When CsRbPtC2(11-20) [P3m1, #156] (11.0 Å film) is calculated with HSE12, the electron affinity χ is 0.9 eV.
We ran r2SCAN+SOC on ordered LaCuGe0.5Sn0.5(11-20) [P-6m2, #187] (4.4 Å film) and found that its electron affinity χ is 3.4 eV.